Calculated properties

## MgZnS2 in Pna21, #33
HSE06 hybrid DFT results
formation energy per atom: -1.27 eV atom⁻¹

## beta-ZnP2
r2SCAN meta-GGA results
formation energy per atom: -0.33 eV atom⁻¹
expt.: ZnP2 (phase not stated): formation enthalpy = -101.7 kJ/mol, or -0.3513 eV/atom (298 K, relative to white phosphorus)

## Li4V7O12 in P21, #4
r2SCAN+U results
formation energy per atom: -2.43 eV atom⁻¹

## Cu11Mn13O32 in R3, #146
r2SCAN+U results
formation energy per atom: -1.50 eV atom⁻¹